## gas-phase dissociative ionization e⁻ + GaCl2(dmae) → GaCl(dmae)⁺ + Cl + 2 e⁻, dmae: 2-dimethylaminoethoxo
PBE0-D3(BJ)//ωB97X-D3(BJ) results
remark: not checked against measurements
0 K thermochemical limit for the reaction: 10.58 eV

## adsorbed layer of CO on Al-terminated Al$_3$Ti(110), surface cell area 1.4 nm²
rev-vdW-DF2 results
eΦ at an adsorbate coverage of 0.7 per nm²: 4.47 eV
adsorbate Bader charge, averaged over the adlayer, at 0.7 adsorbates/nm²: -0.76 e
eΦ at an adsorbate coverage of 2.1 per nm²: 4.76 eV
adsorbate Bader charge, averaged over the adlayer, at 2.1 adsorbates/nm²: -0.75 e
eΦ at an adsorbate coverage of 4.3 per nm²: 5.19 eV
adsorbate Bader charge, averaged over the adlayer, at 4.3 adsorbates/nm²: -0.75 e

## removal of one chlorine atom from an isolated MoO$_2$Cl molecule to leave MoO$_2$
ωB97M-V//ωB97X-D3(BJ) results
remark: not checked against measurements
bond dissociation energy at 0 K: 4.53 eV

## amorphous indium zinc oxide with an atomic In:Zn ratio of 1:3, Zn atom (bonded to 4 O; 2.77 Å from the defect) at an O vacancy holding one H (charge +1; as H on metal; the missing O was bonded to 2 In and 2 Zn; nearest metals Zn at 1.8 Å, Zn at 2.3 Å, In at 2.5 Å, In at 2.6 Å and Zn at 2.8 Å)
r²SCAN results
remark: such values missed their lab check; a learned potential made the glass; the sign means little, as η is near 1
⁶⁷Zn quadrupole coupling constant (C_Q): -22.0 MHz
quadrupole asymmetry parameter η: 0.92

## SiOCH, modeled as methylated amorphous SiO$_2$ with 2.8 Si-CH$_3$ and 1.4 OH per nm², H2 adsorbed on a full inhibitor layer of hexafluoroacetylacetone (enol) (bound by Hhfac + OH* → C5HO2F6* + H2O; 0.7 per nm²), 1.45 nm² supercell
transition-state theory on rev-vdW-DF2//r²SCAN+rVV10 results
remark: r2SCAN+rVV10 missed its lab check on layers' densities and losses; one patch of a glass that a learned potential made; the slab may have a lower form
common logarithm of k$_{des}$ in s⁻¹ for the molecularly adsorbed species leaving intact at 150 °C: 12.6
common logarithm of k$_{des}$ in s⁻¹ for the molecularly adsorbed species leaving intact at 250 °C: 12.5
common logarithm of k$_{des}$ in s⁻¹ for the molecularly adsorbed species leaving intact at 350 °C: 12.5
common logarithm of k$_{des}$ in s⁻¹ for the molecularly adsorbed species leaving intact at 450 °C: 12.4

## CoSi$_2$ (No. 225), Ta at an interstitial site
GGA-PBEsol results
remark: not checked against measurements
ΔE$_f$ relative to the most stable Ta site (Co-rich limit set by E$_f$ = 0 for a native defect): 0.00 eV
ΔE$_f$ relative to the most stable Ta site (Si-rich limit set by E$_f$ = 0 for a native defect): 0.00 eV
ΔE$_f$ relative to the most stable Ta site (midpoint chemical potentials): 0.00 eV

## gas-phase PS homolysis to P and S
B2GP-PLYP-D3(BJ)//ωB97X-D3(BJ) results
remark: not checked against measurements
bond dissociation energy at 0 K: 4.38 eV

## otherwise clean Si(111)-2×2 with adatoms, reaction H* + H* → H2(g) (recombinative desorption) at an adatom and the nearest rest atom (Si-H and Ge-H), 1.54 nm² surface cell
r²SCAN+rVV10 results
ZPE correction to E$_a$: -0.13 eV
ZPE(separated products) − ZPE(initial state): -0.16 eV